Relaxed structures from a DFT study of the reaction O-H* + Si(OEt)4 + MeNH2 → O-Si(OEt)3* + EtOH + MeNH2 (first ligand exchange) on α-cristobalite SiO2(101) with 4.9 single silanols per nm²

They can include metastable forms, forms that only their symmetry keeps from distorting, and reference structures, such as a clean host or a free molecule. Many lattices were held, and may come from another functional. Learned potentials proposed many of the starting structures, and made any amorphous part.

A slab (9 C, 41 H, 1 N, 68 O and 33 Si atoms), relaxed in r2SCAN+rVV10 with the first 40 atoms held:
152
Lattice="12.8567 0 0 -2.0524 12.6918 0 0 0 27.5" pbc="T T F"
H 7.08 2.814 6
H 3.353 5.987 6
H -0.375 9.16 6
H 8.755 12.333 6
H 1.73 0.184 6.474
H 10.859 3.357 6.474
H 7.132 6.53 6.474
H 3.405 9.703 6.474
O 5.86 1.102 7.332
O 2.133 4.275 7.332
O 11.262 7.448 7.332
O 7.535 10.621 7.332
Si 6.589 2.542 7.355
Si 2.862 5.715 7.355
Si -0.866 8.888 7.355
Si 8.264 12.061 7.355
Si 2.254 0.295 7.843
O 9.267 0.518 7.773
Si 11.383 3.467 7.843
O 5.539 3.691 7.773
Si 7.656 6.64 7.843
O 1.812 6.864 7.773
Si 3.929 9.813 7.843
O 10.941 10.037 7.773
O 0 2.816 7.898
O 9.129 5.989 7.898
O 5.402 9.162 7.898
O 1.675 12.335 7.898
Si 5.232 0.017 8.345
O 2.383 1.84 8.29
Si 1.505 3.19 8.345
O 11.512 5.013 8.29
Si 10.634 6.363 8.345
O 7.785 8.186 8.29
Si 6.907 9.536 8.345
O 4.058 11.358 8.29
O 7.806 2.577 8.414
O 4.078 5.75 8.414
O 0.351 8.923 8.414
O 9.481 12.096 8.414
Si 10.775 11.238 8.844
Si 9.108 1.719 8.856
O 10.409 2.677 8.865
Si 5.379 4.896 8.858
O 6.685 5.846 8.866
Si 1.645 8.067 8.851
O 2.957 9.012 8.868
O -0.774 12.189 8.868
O 5.267 0.634 9.84
O 1.541 3.814 9.833
O 10.657 6.997 9.829
O 6.988 10.137 9.832
O 1.387 7.514 10.348
O 10.513 10.655 10.324
O 8.936 1.154 10.361
O 5.187 4.373 10.378
O 0.088 2.117 11.224
O 9.232 5.297 11.237
O 1.766 11.621 11.199
Si 4.623 0.334 11.292
Si 0.879 3.53 11.271
Si 10.004 6.721 11.271
O 5.489 8.504 11.265
Si 6.304 9.907 11.268
O 5.312 11.147 11.52
O -0.143 4.731 11.623
O 8.967 7.905 11.637
O 3.622 1.551 11.662
Si 11.064 10.828 11.832
Si 9.398 1.34 11.904
Si 5.644 4.561 11.923
Si 1.909 7.678 11.87
O -0.33 10.165 11.935
O 3.383 7.04 11.984
O 10.877 0.737 12.161
O 7.122 3.953 12.153
O -1.651 12.385 12.241
O 9.49 2.902 12.315
O 2.034 9.224 12.337
Si 1.177 10.606 12.326
O 5.769 0.296 12.432
Si 12.438 1.077 12.368
O 2.025 3.513 12.412
Si 8.676 4.293 12.388
O 5.732 6.11 12.392
O 11.17 6.731 12.394
Si 4.885 7.488 12.381
O 7.451 9.901 12.416
O 8.357 0.544 12.846
Si 3.369 2.69 12.784
O 4.61 3.728 12.845
Si -0.371 5.866 12.756
O 0.899 6.863 12.845
Si 8.785 9.05 12.769
O 10.041 10.065 12.827
Si 5.077 12.165 12.768
O 1.216 11.361 13.747
O -0.16 1.745 13.838
O 8.884 5.006 13.846
O 4.972 8.179 13.85
H 4.775 9.128 13.917
H 0.76 1.705 14.143
O 4.922 11.326 14.121
O 3.04 2.028 14.234
H 9.802 5.054 14.151
O -0.708 5.153 14.185
O 8.623 8.378 14.243
H 6.189 1.996 14.309
H -0.387 4.249 14.297
H 8.436 7.431 14.259
H 1.79 10.998 14.461
H 3.609 1.314 14.557
H 8.368 11.593 14.624
H 5.753 11.031 14.709
H 0.399 9.013 15.016
H 7.162 9.618 15.319
C 6.259 2.283 15.36
H 2.809 8.411 15.436
H 7.15 2.907 15.477
H 5.382 2.884 15.614
N 6.849 10.54 15.617
C 7.986 11.469 15.64
O 2.567 10.409 15.791
H 7.234 0.464 15.967
C 0.762 8.79 16.023
H 7.648 12.45 15.983
O 5.177 0.254 16.096
C 2.247 9.041 16.133
C 6.361 1.066 16.242
H 0.549 7.737 16.229
H 8.808 11.131 16.281
H 6.421 10.451 16.534
H 0.206 9.403 16.737
H 0.225 11.944 16.695
Si 2.967 11.538 16.898
H 2.611 8.831 17.145
H 6.463 1.363 17.295
H 2.725 0.67 17.658
O 4.325 11.062 17.66
C 0.543 12.273 17.695
O 1.803 11.67 18.032
H -1.445 12.351 18.5
H 6.73 11.731 18.611
C -0.484 11.885 18.731
H -0.62 10.801 18.752
C 4.639 11.4 19.017
H 6.325 10.064 19.075
H 4.414 12.458 19.203
C 6.101 11.117 19.263
H 4.004 10.809 19.686
H -0.168 12.211 19.725
H 6.364 11.343 20.299

A slab (9 C, 41 H, 1 N, 68 O and 33 Si atoms), relaxed in r2SCAN+rVV10 with the first 40 atoms held:
152
Lattice="12.8567 0 0 -2.0524 12.6918 0 0 0 27.5" pbc="T T F"
H 7.08 2.814 6
H 3.353 5.987 6
H -0.375 9.16 6
H 8.755 12.333 6
H 1.73 0.184 6.474
H 10.859 3.357 6.474
H 7.132 6.53 6.474
H 3.405 9.703 6.474
O 5.86 1.102 7.332
O 2.133 4.275 7.332
O 11.262 7.448 7.332
O 7.535 10.621 7.332
Si 6.589 2.542 7.355
Si 2.862 5.715 7.355
Si -0.866 8.888 7.355
Si 8.264 12.061 7.355
Si 2.254 0.295 7.843
O 9.267 0.518 7.773
Si 11.383 3.467 7.843
O 5.539 3.691 7.773
Si 7.656 6.64 7.843
O 1.812 6.864 7.773
Si 3.929 9.813 7.843
O 10.941 10.037 7.773
O 0 2.816 7.898
O 9.129 5.989 7.898
O 5.402 9.162 7.898
O 1.675 12.335 7.898
Si 5.232 0.017 8.345
O 2.383 1.84 8.29
Si 1.505 3.19 8.345
O 11.512 5.013 8.29
Si 10.634 6.363 8.345
O 7.785 8.186 8.29
Si 6.907 9.536 8.345
O 4.058 11.358 8.29
O 7.806 2.577 8.414
O 4.078 5.75 8.414
O 0.351 8.923 8.414
O 9.481 12.096 8.414
Si 1.648 8.065 8.848
Si 10.777 11.239 8.84
Si 9.108 1.718 8.854
O 10.408 2.677 8.866
Si 5.378 4.894 8.859
O 6.684 5.848 8.865
O 2.954 9.016 8.868
O -0.774 12.19 8.87
O 5.272 0.651 9.82
O 1.557 3.812 9.837
O 10.649 7.005 9.828
O 6.907 10.178 9.826
O 1.419 7.471 10.331
O 10.53 10.648 10.32
O 8.958 1.129 10.356
O 5.194 4.359 10.374
O 0.148 2.106 11.238
O 9.294 5.268 11.245
Si 4.664 0.382 11.289
Si 0.93 3.526 11.291
Si 10.039 6.702 11.287
O 5.55 8.477 11.289
Si 6.296 9.914 11.295
O 1.85 11.647 11.283
O 3.636 1.583 11.621
O -0.106 4.711 11.654
O 8.988 7.864 11.699
O 5.27 11.08 11.712
Si 1.968 7.646 11.842
Si -1.716 10.811 11.806
Si 9.46 1.308 11.884
Si 5.695 4.53 11.908
O -0.253 10.158 11.878
O 3.441 7.004 11.975
O 10.942 0.704 12.146
O 7.175 3.908 12.09
O -1.584 12.362 12.232
O 9.542 2.865 12.298
O 2.12 9.2 12.252
O 7.533 9.95 12.349
Si 1.248 10.566 12.338
O 5.866 0.444 12.36
Si 12.504 1.053 12.363
O 2.074 3.514 12.436
Si 8.72 4.253 12.38
O 5.807 6.079 12.371
O 11.224 6.735 12.384
Si 4.941 7.444 12.388
Si 3.423 2.681 12.793
Si -0.323 5.869 12.765
O 0.957 6.852 12.828
Si 8.836 9.076 12.751
O 10.128 10.042 12.814
O 8.475 0.466 12.854
O 4.674 3.709 12.856
Si 5.062 12.234 12.851
O 8.885 4.936 13.846
O 1.251 11.163 13.83
O -0.108 1.681 13.852
O 5.069 8.091 13.872
H 4.596 8.911 14.091
H 7.402 11.86 14.149
H 0.812 1.642 14.161
O 3.141 1.96 14.216
H 9.79 5.05 14.169
O -0.672 5.201 14.209
O 8.626 8.58 14.294
O 4.906 11.583 14.286
H 7.053 2.577 14.387
H -0.26 4.353 14.406
H 8.024 7.838 14.426
H 1.969 10.824 14.428
H 3.808 1.31 14.525
H 9.746 11.711 14.724
H 7.74 10.398 14.846
H 2.744 7.704 14.995
N 7.684 11.408 15.026
H 1.206 8.587 15.056
O 5.483 0.608 15.249
O 3.217 10.33 15.387
C 7.143 2.369 15.455
C 8.994 11.93 15.48
H 10.972 0.316 15.617
H 7.975 1.672 15.601
C 2.053 8.237 15.652
H 6.874 11.565 15.702
Si 4.012 11.796 15.807
H 5.037 2.512 15.864
C 5.848 1.784 15.981
H 7.382 3.306 15.965
H 1.671 7.523 16.388
C 2.73 9.387 16.359
H 9.268 11.448 16.415
O 5.515 11.696 16.604
H 1.225 11.765 16.671
H 3.581 9.032 16.953
H 2.035 9.873 17.047
H 3.777 0.69 17.146
H 5.929 1.549 17.051
O 3.198 11.938 17.318
C 1.844 12.318 17.399
H 7.576 10.659 17.973
C 5.682 11.708 18.029
H 7.718 12.436 17.981
C 7.149 11.586 18.37
H 5.267 12.633 18.438
H 5.113 10.883 18.467
C 1.339 12.073 18.807
H 0.294 12.383 18.906
H 1.413 11.014 19.07
H 7.276 11.571 19.455
H 1.937 12.64 19.526

A slab (9 C, 41 H, 1 N, 68 O and 33 Si atoms), relaxed in r2SCAN+rVV10 with the first 40 atoms held:
152
Lattice="12.8567 0 0 -2.0524 12.6918 0 0 0 27.5" pbc="T T F"
H 7.08 2.814 6
H 3.353 5.987 6
H -0.375 9.16 6
H 8.755 12.333 6
H 1.73 0.184 6.474
H 10.859 3.357 6.474
H 7.132 6.53 6.474
H 3.405 9.703 6.474
O 5.86 1.102 7.332
O 2.133 4.275 7.332
O 11.262 7.448 7.332
O 7.535 10.621 7.332
Si 6.589 2.542 7.355
Si 2.862 5.715 7.355
Si -0.866 8.888 7.355
Si 8.264 12.061 7.355
Si 2.254 0.295 7.843
O 9.267 0.518 7.773
Si 11.383 3.467 7.843
O 5.539 3.691 7.773
Si 7.656 6.64 7.843
O 1.812 6.864 7.773
Si 3.929 9.813 7.843
O 10.941 10.037 7.773
O 0 2.816 7.898
O 9.129 5.989 7.898
O 5.402 9.162 7.898
O 1.675 12.335 7.898
Si 5.232 0.017 8.345
O 2.383 1.84 8.29
Si 1.505 3.19 8.345
O 11.512 5.013 8.29
Si 10.634 6.363 8.345
O 7.785 8.186 8.29
Si 6.907 9.536 8.345
O 4.058 11.358 8.29
O 7.806 2.577 8.414
O 4.078 5.75 8.414
O 0.351 8.923 8.414
O 9.481 12.096 8.414
Si 9.109 1.721 8.848
Si 10.774 11.237 8.843
O 10.407 2.68 8.864
Si 5.376 4.889 8.854
O 6.68 5.846 8.867
Si 1.656 8.068 8.862
O 2.957 9.024 8.863
O -0.776 12.188 8.869
O 5.274 0.675 9.813
O 1.525 3.82 9.832
O 10.65 6.997 9.83
O 6.9 10.169 9.83
O 8.96 1.129 10.346
O 5.171 4.294 10.342
O 10.509 10.644 10.321
O 1.508 7.532 10.383
Si 4.589 0.405 11.245
O 1.772 11.673 11.171
O 0.05 2.193 11.275
Si 0.87 3.592 11.285
O 9.191 5.361 11.281
Si 9.994 6.763 11.281
Si 6.268 9.963 11.296
O 5.501 8.544 11.365
O 3.559 1.607 11.567
O -0.119 4.822 11.625
O 8.977 7.981 11.61
O 5.269 11.177 11.65
Si 11.088 10.854 11.814
Si 9.431 1.374 11.874
Si 5.657 4.491 11.876
Si 1.97 7.755 11.927
O -0.308 10.198 11.916
O 7.133 3.867 12.089
O 10.884 0.733 12.194
O 9.554 2.942 12.222
O 5.771 6.055 12.241
O 3.434 7.149 12.227
O -1.632 12.42 12.173
O 2.061 9.317 12.345
Si 1.186 10.682 12.323
O 5.745 0.44 12.374
Si 12.448 1.097 12.381
O 2.026 3.574 12.416
Si 8.663 4.284 12.378
O 11.162 6.791 12.398
O 7.495 10.026 12.367
Si 5.005 7.457 12.475
Si 8.799 9.123 12.733
O 8.367 0.623 12.83
Si 3.348 2.694 12.75
O 4.623 3.693 12.835
Si -0.359 5.954 12.762
O 10.076 10.107 12.845
Si 5.027 12.321 12.781
O 0.9 6.962 12.852
O 1.188 11.495 13.706
O -0.136 1.677 13.881
O 8.79 4.894 13.876
O 5.439 7.93 13.953
H 7.493 11.227 14.097
H 0.795 1.655 14.159
O 3.001 1.951 14.151
H 9.678 5.096 14.197
O -0.687 5.258 14.199
O 8.565 8.515 14.227
O 4.919 11.659 14.224
H 7.749 7.995 14.313
H 3.524 1.179 14.428
H 6.091 1.741 14.442
H -0.269 4.411 14.386
H 5.207 8.758 14.465
H 1.723 11.21 14.494
H 0.46 9.241 14.817
H 2.906 8.661 14.951
N 7.546 11.118 15.114
H 8.27 10.417 15.291
H 10.836 0.103 15.447
H 6.617 10.677 15.399
H 9.082 0.419 15.485
C 6.032 1.435 15.498
O 5.3 0.221 15.608
O 5.159 9.861 15.698
O 2.669 10.596 15.678
Si 4.13 11.424 15.689
H 7.071 1.297 15.837
C 0.921 8.936 15.758
C 2.412 9.189 15.775
C 7.815 12.417 15.774
H 0.734 7.866 15.887
H 4.37 2.732 15.978
H 5.964 3.484 16.125
C 5.4 2.561 16.294
H 4.987 8.036 16.626
H 0.43 9.478 16.571
H 7.42 8.644 16.665
H 2.828 8.81 16.711
C 5.297 9.06 16.873
H 7.794 12.275 16.853
O 4.961 11.775 17.097
H 5.4 2.347 17.365
C 6.718 9.044 17.403
H 4.633 9.434 17.659
H 7.03 10.049 17.698
H 5.549 0.21 18.034
H 7.191 0.854 18.131
C 4.546 12.62 18.16
H 6.777 8.402 18.287
H 4.147 11.008 19.539
C 4.76 11.912 19.481
H 5.807 11.623 19.605
H 4.483 12.566 20.313

A slab (9 C, 41 H, 1 N, 68 O and 33 Si atoms), relaxed in r2SCAN+rVV10 with the first 40 atoms held:
152
Lattice="12.8567 0 0 -2.0524 12.6918 0 0 0 27.5" pbc="T T F"
H 7.08 2.814 6
H 3.353 5.987 6
H -0.375 9.16 6
H 8.755 12.333 6
H 1.73 0.184 6.474
H 10.859 3.357 6.474
H 7.132 6.53 6.474
H 3.405 9.703 6.474
O 5.86 1.102 7.332
O 2.133 4.275 7.332
O 11.262 7.448 7.332
O 7.535 10.621 7.332
Si 6.589 2.542 7.355
Si 2.862 5.715 7.355
Si -0.866 8.888 7.355
Si 8.264 12.061 7.355
Si 2.254 0.295 7.843
O 9.267 0.518 7.773
Si 11.383 3.467 7.843
O 5.539 3.691 7.773
Si 7.656 6.64 7.843
O 1.812 6.864 7.773
Si 3.929 9.813 7.843
O 10.941 10.037 7.773
O 0 2.816 7.898
O 9.129 5.989 7.898
O 5.402 9.162 7.898
O 1.675 12.335 7.898
Si 5.232 0.017 8.345
O 2.383 1.84 8.29
Si 1.505 3.19 8.345
O 11.512 5.013 8.29
Si 10.634 6.363 8.345
O 7.785 8.186 8.29
Si 6.907 9.536 8.345
O 4.058 11.358 8.29
O 7.806 2.577 8.414
O 4.078 5.75 8.414
O 0.351 8.923 8.414
O 9.481 12.096 8.414
Si 10.774 11.236 8.845
Si 9.108 1.723 8.851
O 10.41 2.676 8.867
Si 5.376 4.893 8.852
O 6.683 5.845 8.866
Si 1.649 8.066 8.853
O 2.956 9.019 8.865
O -0.774 12.187 8.868
O 5.267 0.659 9.825
O 1.517 3.821 9.832
O 10.728 6.977 9.825
O 6.916 10.146 9.848
O 5.167 4.322 10.349
O 10.506 10.641 10.319
O 8.94 1.168 10.364
O 1.448 7.508 10.353
O 9.243 5.329 11.247
O 1.843 11.622 11.222
Si 4.632 0.366 11.277
O 0.144 2.13 11.291
Si 0.904 3.562 11.302
Si 10.069 6.723 11.265
Si 6.351 9.877 11.335
O 5.589 8.456 11.365
O 9.065 7.953 11.538
O 3.603 1.545 11.661
O -0.12 4.749 11.684
O 5.333 11.068 11.746
O -0.272 10.15 11.839
Si -1.743 10.802 11.808
Si 9.461 1.371 11.883
Si 5.697 4.484 11.869
Si 1.985 7.68 11.872
O 7.176 3.847 12.016
O 3.451 7.024 12.01
O 10.918 0.72 12.118
O -1.612 12.359 12.208
O 9.558 2.921 12.323
O 5.816 6.027 12.326
O 2.105 9.233 12.318
Si 1.213 10.587 12.309
O 5.827 0.395 12.375
Si 12.481 1.049 12.382
O 2.095 3.569 12.393
Si 8.693 4.288 12.363
O 11.205 6.723 12.409
Si 4.963 7.402 12.434
O 7.554 9.906 12.423
Si 8.871 9.006 12.745
Si 3.394 2.697 12.786
O 4.697 3.66 12.839
Si -0.308 5.905 12.813
O 0.959 6.903 12.847
O 10.135 10.024 12.843
Si 5.101 12.269 12.791
O 8.432 0.569 12.85
O 1.144 11.329 13.734
O -0.201 1.619 13.893
O 8.869 4.921 13.851
O 4.956 7.99 13.933
H 8.738 5.875 13.97
O 8.681 8.148 14.103
H 0.704 1.76 14.204
O 3.057 2.062 14.238
H 7.757 11.933 14.185
H 6.287 2.219 14.279
O -0.445 5.298 14.306
H 5.672 8.517 14.345
O 4.897 11.693 14.293
H 11.631 4.762 14.478
H 1.701 11.096 14.503
H 3.689 1.442 14.64
H 7.989 8.507 14.724
H 9.1 11.26 14.778
N 8.166 11.568 15.043
H 1.429 8.788 15.053
C 6.24 1.983 15.346
H 7.235 10.236 15.403
O 5.374 0.825 15.512
O 6.793 9.308 15.483
H 10.893 0.825 15.643
H 3.813 9.2 15.607
Si 4.027 12.048 15.609
H 7.255 1.729 15.679
H 4.687 3.402 15.795
O 2.787 11.005 15.817
H 6.338 4.02 15.969
C 8.273 12.662 16.022
C 5.695 3.15 16.13
C 1.75 8.842 16.096
C 3.027 9.632 16.233
H 9.32 0.29 16.3
H 1.916 7.817 16.438
H 0.947 9.284 16.69
H 6.185 7.941 16.855
C 6.641 8.937 16.857
O 5.067 11.963 16.858
H 8.767 12.292 16.924
H 8.671 8.235 17.118
H 5.666 2.927 17.2
H 5.94 9.631 17.333
H 3.371 9.654 17.273
C 7.966 8.923 17.591
H 8.414 9.921 17.599
H 6.889 0.886 18.123
C 4.713 12.488 18.145
H 3.656 12.281 18.361
H 7.822 8.61 18.629
H 6.657 12.042 18.945
C 5.607 11.876 19.196
H 5.438 10.799 19.276
H 5.406 12.327 20.171

A slab (9 C, 41 H, 1 N, 68 O and 33 Si atoms), relaxed in r2SCAN+rVV10 with the first 40 atoms held:
152
Lattice="12.8567 0 0 -2.0524 12.6918 0 0 0 27.5" pbc="T T F"
H 7.08 2.814 6
H 3.353 5.987 6
H -0.375 9.16 6
H 8.755 12.333 6
H 1.73 0.184 6.474
H 10.859 3.357 6.474
H 7.132 6.53 6.474
H 3.405 9.703 6.474
O 5.86 1.102 7.332
O 2.133 4.275 7.332
O 11.262 7.448 7.332
O 7.535 10.621 7.332
Si 6.589 2.542 7.355
Si 2.862 5.715 7.355
Si -0.866 8.888 7.355
Si 8.264 12.061 7.355
Si 2.254 0.295 7.843
O 9.267 0.518 7.773
Si 11.383 3.467 7.843
O 5.539 3.691 7.773
Si 7.656 6.64 7.843
O 1.812 6.864 7.773
Si 3.929 9.813 7.843
O 10.941 10.037 7.773
O 0 2.816 7.898
O 9.129 5.989 7.898
O 5.402 9.162 7.898
O 1.675 12.335 7.898
Si 5.232 0.017 8.345
O 2.383 1.84 8.29
Si 1.505 3.19 8.345
O 11.512 5.013 8.29
Si 10.634 6.363 8.345
O 7.785 8.186 8.29
Si 6.907 9.536 8.345
O 4.058 11.358 8.29
O 7.806 2.577 8.414
O 4.078 5.75 8.414
O 0.351 8.923 8.414
O 9.481 12.096 8.414
Si 9.105 1.722 8.845
Si 5.38 4.89 8.848
Si 10.775 11.24 8.846
O 10.41 2.674 8.865
O 6.68 5.85 8.865
Si 1.65 8.065 8.854
O 2.954 9.019 8.868
O -0.772 12.187 8.87
O 5.239 0.618 9.85
O 1.556 3.823 9.825
O 10.696 7.013 9.819
O 6.914 10.165 9.835
O 8.897 1.149 10.334
O 5.209 4.28 10.333
O 10.517 10.671 10.336
O 1.453 7.488 10.355
O 0.2 2.089 11.25
O 9.286 5.273 11.172
Si 4.662 0.37 11.342
Si 0.947 3.526 11.284
Si 10.038 6.702 11.251
O 5.481 8.513 11.279
Si 6.278 9.926 11.3
O 1.834 11.633 11.344
O -0.117 4.697 11.629
O 8.984 7.868 11.611
O 3.627 1.559 11.716
O 5.298 11.131 11.701
Si 9.46 1.331 11.838
Si 5.734 4.495 11.849
Si 11.066 10.804 11.848
Si 1.951 7.649 11.887
O -0.323 10.138 11.928
O 10.929 0.67 11.963
O 7.213 3.883 12.068
O 3.426 7.024 12.088
O 9.621 2.892 12.243
O 5.854 6.071 12.182
Si 12.453 1.058 12.341
Si 8.757 4.252 12.322
Si 4.97 7.409 12.349
O 2.048 9.199 12.337
O -1.648 12.343 12.328
O 5.845 0.398 12.436
O 2.112 3.573 12.395
O 11.194 6.709 12.387
O 7.471 9.883 12.398
Si 1.178 10.569 12.364
Si 8.775 9.002 12.744
O 8.453 0.587 12.838
Si 3.442 2.738 12.82
O 4.708 3.744 12.834
Si -0.347 5.835 12.752
O 0.918 6.839 12.843
O 10.054 9.991 12.821
Si 5.129 12.268 12.867
O -0.248 1.796 13.782
O 8.963 4.979 13.775
O 5.116 7.978 13.869
O 1.179 11.212 13.853
H 9.868 4.937 14.119
O -0.694 5.128 14.183
H 8.654 7.331 14.215
H 6.002 8.241 14.153
O 8.492 8.284 14.183
O 3.306 2.19 14.331
H -0.349 4.232 14.302
H -1.289 8.639 14.347
O 5.088 11.687 14.348
H 8.714 11.905 14.255
H 0.397 10.957 14.394
H 2.658 1.509 14.543
H 12.506 1.2 14.556
H 4.413 11.002 14.727
H 3.597 9.111 14.788
H 2.514 10.291 15.17
O -0.959 10.429 15.268
C 8.826 12.019 15.337
H 9.99 1.28 15.423
C -1.174 9.002 15.371
N 3.447 9.937 15.361
H 0.923 8.531 15.509
O 10.168 12.523 15.59
H 4.417 0.223 15.735
H 6.806 12.633 15.653
H 8.723 11.025 15.79
C 9.865 0.297 15.886
H 10.746 8.823 15.905
H -0.155 7.257 16.081
C -0.005 8.34 16.057
Si -1.5 11.619 16.241
O -0.282 12.682 16.415
C 4.13 0.407 16.772
C 3.661 9.625 16.772
H 3.915 1.472 16.881
H 4.667 9.22 16.9
H 9.972 0.406 16.969
H 1.074 11.202 16.988
H 0.102 8.702 17.084
H 2.947 8.896 17.177
C 0.882 12.271 17.168
H 4.978 0.159 17.415
H 3.594 10.54 17.365
O 10.871 10.884 17.604
H 8.244 10.809 18.247
H 0.653 12.389 18.234
H 9.979 12.604 18.374
C 10.215 11.575 18.676
C 8.959 10.834 19.073
H 9.196 9.807 19.356
H 10.917 11.627 19.515
H 8.484 11.329 19.924

A slab (9 C, 41 H, 1 N, 68 O and 33 Si atoms), relaxed in r2SCAN+rVV10 with the first 40 atoms held:
152
Lattice="12.8567 0 0 -2.0524 12.6918 0 0 0 27.5" pbc="T T F"
H 7.08 2.814 6
H 3.353 5.987 6
H -0.375 9.16 6
H 8.755 12.333 6
H 1.73 0.184 6.474
H 10.859 3.357 6.474
H 7.132 6.53 6.474
H 3.405 9.703 6.474
O 5.86 1.102 7.332
O 2.133 4.275 7.332
O 11.262 7.448 7.332
O 7.535 10.621 7.332
Si 6.589 2.542 7.355
Si 2.862 5.715 7.355
Si -0.866 8.888 7.355
Si 8.264 12.061 7.355
Si 2.254 0.295 7.843
O 9.267 0.518 7.773
Si 11.383 3.467 7.843
O 5.539 3.691 7.773
Si 7.656 6.64 7.843
O 1.812 6.864 7.773
Si 3.929 9.813 7.843
O 10.941 10.037 7.773
O 0 2.816 7.898
O 9.129 5.989 7.898
O 5.402 9.162 7.898
O 1.675 12.335 7.898
Si 5.232 0.017 8.345
O 2.383 1.84 8.29
Si 1.505 3.19 8.345
O 11.512 5.013 8.29
Si 10.634 6.363 8.345
O 7.785 8.186 8.29
Si 6.907 9.536 8.345
O 4.058 11.358 8.29
O 7.806 2.577 8.414
O 4.078 5.75 8.414
O 0.351 8.923 8.414
O 9.481 12.096 8.414
Si 9.103 1.722 8.842
Si 10.775 11.24 8.848
O 10.41 2.672 8.865
Si 5.38 4.89 8.85
O 6.68 5.85 8.865
Si 1.65 8.066 8.858
O 2.956 9.017 8.868
O -0.771 12.186 8.87
O 5.279 0.621 9.842
O 1.562 3.804 9.837
O 10.691 7.009 9.821
O 6.911 10.156 9.838
O 8.874 1.15 10.327
O 5.202 4.289 10.338
O 10.511 10.678 10.339
O 1.446 7.516 10.369
O 9.265 5.278 11.173
Si 4.667 0.349 11.309
O 0.168 2.097 11.265
Si 0.948 3.515 11.297
Si 10.028 6.702 11.251
O 5.474 8.506 11.292
Si 6.27 9.92 11.301
O 1.834 11.615 11.277
O 3.624 1.541 11.643
O -0.095 4.706 11.635
O 8.981 7.875 11.611
O 5.29 11.131 11.69
Si 9.432 1.332 11.831
O 10.895 0.659 11.942
Si 5.708 4.493 11.863
Si 1.926 7.677 11.909
O -0.338 10.166 11.94
Si 11.045 10.821 11.855
O 7.192 3.893 12.083
O 3.399 7.051 12.111
O 9.6 2.893 12.236
O 5.806 6.065 12.222
Si 12.408 1.064 12.346
Si 8.74 4.256 12.324
Si 1.166 10.607 12.347
O -1.676 12.36 12.336
O 5.81 0.368 12.445
O 2.107 3.528 12.422
O 11.181 6.698 12.389
Si 4.946 7.42 12.374
O 2.012 9.223 12.382
O 7.458 9.88 12.404
Si 8.766 9.004 12.748
O 8.418 0.599 12.831
Si 3.44 2.672 12.791
O 4.683 3.711 12.829
Si -0.354 5.835 12.759
O 10.037 10.003 12.826
O 0.894 6.859 12.859
Si 5.113 12.257 12.866
O 12.504 1.799 13.793
O 8.953 4.978 13.778
O 1.183 11.355 13.792
O 5.092 8.004 13.888
H 9.861 4.943 14.117
O 3.279 1.981 14.246
O -0.698 5.113 14.184
H 8.644 7.328 14.215
H 5.974 8.282 14.166
O 8.49 8.283 14.186
H -1.048 8.726 14.199
H 3.281 1.014 14.267
H -0.399 4.196 14.269
O 5.09 11.666 14.34
H 8.515 11.861 14.284
H 0.433 11.094 14.381
H 12.388 1.18 14.547
H 4.387 11.006 14.731
H 3.608 9.112 14.995
H 2.486 10.321 15.08
C -1.088 9.049 15.242
O -0.897 10.486 15.222
H 9.962 1.331 15.379
N 3.402 10.021 15.401
C 8.674 12.015 15.356
O 10.047 12.451 15.539
H 10.769 8.831 15.626
H 8.76 0.078 15.709
H 0.976 8.588 15.655
C 9.794 0.379 15.892
H 1.355 1.911 15.927
H 8.531 11.052 15.859
H -0.162 7.293 16.036
C -0.016 8.377 16.064
Si -1.598 11.578 16.207
O -0.42 12.642 16.508
C 1.463 1.337 16.852
C 3.492 10 16.86
H 9.948 0.529 16.964
H 3.572 1.684 17.002
H -0.055 8.712 17.103
H 4.507 9.723 17.155
H 3.293 11.002 17.246
H 2.792 9.301 17.335
H 0.55 1.465 17.447
O 10.708 10.724 17.474
C 2.678 1.8 17.617
H 2.576 2.858 17.873
H 8.896 11.165 18.351
H 2.801 1.226 18.539
C 9.966 11.287 18.561
H 10.166 12.364 18.644
H 10.153 9.508 19.749
C 10.346 10.579 19.839
H -1.45 10.722 20.056
H 9.763 10.967 20.678
